DFT results

ordered In0.5Ga0.5N (Pna21, No. 33), carriers: electrons
functional: HSE06
least vertical distance from the electrons' band to the next, near its edge, in HSE06, up to 5 eV: 2.84 eV

magnesium mercury aluminum telluride Mg4HgAl2Te8 (I-4m2, No. 119), carriers: electrons
functional: HSE06
least vertical distance from the electrons' band to the next, near its edge, in HSE06, up to 5 eV: 0.57 eV

TeO3 (P321), carriers: electrons
functional: HSE06
least vertical distance from the electrons' band to the next, near its edge, in HSE06, up to 5 eV: 0.65 eV

β-NaFeO2-type cadmium germanium nitride, carriers: electrons
functional: HSE06
least vertical distance from the electrons' band to the next, near its edge, in HSE06, up to 5 eV: 3.01 eV

In2MgGeN4 (I-42m, No. 121)
functional: HSE06
least vertical distance from the electrons' band to the next, near its edge, in HSE06, up to 5 eV: 2.60 eV

ordered Mg0.25Hg0.5Zn0.25S (Pmn21, No. 31), carriers: electrons
functional: HSE06
least vertical distance from the electrons' band to the next, near its edge, in HSE06, up to 5 eV: 1.17 eV